According to r2SCAN+U+rVV10, Mn1 O3 V1 [P-1] has a net magnetic moment μ of 0.00 μB/atom.
According to DFT (r2SCAN), Cu1 Li2 Pb1 [F-43m] has a net magnetic moment μ of 0.00 μB/atom.
According to r2SCAN+U, Cl4 K2 W1 [P4/mmm] has a net magnetic moment μ of 0.00 μB/atom.
According to DFT (r2SCAN), Ga2 Ir3 Sr1 [P6/mmm] has a net magnetic moment μ of 0.00 μB/atom.
At the DFT-PBE level, Ge1 Hf1 Ti3 [I4/mmm] shows a net magnetic moment μ of 0.00 μB/atom.
According to r2SCAN+U, K6 Mn2 Mo5 O20 [P1] has a net magnetic moment μ of 0.00 μB/atom.
At the DFT-PBE level, Sn2Sb4Te2Se3 [R-3m] shows a net magnetic moment μ of 0.00 μB/atom.
According to r2SCAN+rVV10, As2 Ba1 In1 Li1 [I-4m2] has a net magnetic moment μ of 0.00 μB/atom.
According to r2SCAN+rVV10, Be1 Ga2 S4 [I-4] has a net magnetic moment μ of 0.00 μB/atom.
According to HSEsol, Ba1 Ca1 O2 [P63/mmc] has a net magnetic moment μ of 0.00 μB/atom.
At the r2SCAN+rVV10 level, Br3 Rb1 Tl1 [P21/c] shows a net magnetic moment μ of 0.00 μB/atom.
At the r2SCAN+rVV10 level, Gd1 Lu1 S3 [Cmcm] shows a net magnetic moment μ of 1.40 μB/atom.
According to DFT (r2SCAN), As1 Mg3 Sb1 [P3m1] has a net magnetic moment μ of 0.00 μB/atom.
At the DFT-PBE level, B3 Li1 Si1 [R-3m] shows a net magnetic moment μ of 0.00 μB/atom.
According to HSE06+D3, Bi1 F1 Se2 Sr1 [P4/nmm] has a net magnetic moment μ of 0.00 μB/atom.
According to DFT (r2SCAN), Cs3 I1 O1 [Pm-3m] has a net magnetic moment μ of 0.00 μB/atom.
According to r2SCAN+U, Cs1 F6 Fe1 Li2 [Imm2] has a net magnetic moment μ of 0.00 μB/atom.
According to r2SCAN+rVV10, CaAu2F12 [P-4m2] has a net magnetic moment μ of 0.00 μB/atom.
According to r2SCAN+U, Co1 F4 Na1 [Fdd2] has a net magnetic moment μ of 0.00 μB/atom.
According to DFT (r2SCAN), Mn2 O4 Si1 [Pc] has a net magnetic moment μ of 0.00 μB/atom.
According to DFT (r2SCAN), B6 Co13 Ni10 [Fm-3m] has a net magnetic moment μ of 0.80 μB/atom.
At the r2SCAN+rVV10 level, Hg2 Se1 Te1 [P3221] shows a net magnetic moment μ of 0.00 μB/atom.
According to DFT (r2SCAN), Ge1 Na2 Zn1 [P63/mmc] has a net magnetic moment μ of 0.00 μB/atom.
According to r2SCAN+U, FeHPO3 [Pnma] has a net magnetic moment μ of 0.00 μB/atom.
At the r2SCAN+U level, Co1 O3 Pt1 [Fddd] shows a net magnetic moment μ of 0.00 μB/atom.
According to DFT (r2SCAN), In1 Se2 Ta1 [P-6m2] has a net magnetic moment μ of 0.00 μB/atom.
According to HSEsol, Au1 Se2 Tl1 [Pmmm] has a net magnetic moment μ of 0.00 μB/atom.
According to DFT-PBE, B3 C5 Y2 [Amm2] has a net magnetic moment μ of 0.00 μB/atom.
According to DFT (r2SCAN), Ga3 Ni7 Ta2 [P-3m1] has a net magnetic moment μ of 0.00 μB/atom.
According to DFT-PBEsol, LaAcAg2As4 [Cm] has a net magnetic moment μ of 0.00 μB/atom.
According to r2SCANh, Cs2 H4 Mg1 [I4/mmm] has a net magnetic moment μ of 0.00 μB/atom.
According to DFT (r2SCAN), Ac1 In1 Na2 [Fm-3m] has a net magnetic moment μ of 0.00 μB/atom.